DFT results

Within r2SCAN+D3(BJ)-ATM, Y4SeO2 in R-3m is found to have a formation energy of -2.3 eV per atom.
Within GGA-PBEsol, Ru3Co5 in Pmm2 is found to have a formation energy of 0.1 eV per atom.
Ir₆VHf in Fm3̄m was studied in MS1 (remark: doubtful: it includes the strain energy of another functional's geometry), where its formation energy equals -0.7 eV per atom.
Hf2MoC2N in Imm2 was studied in r²SCAN, where its formation energy equals -1.0 eV per atom.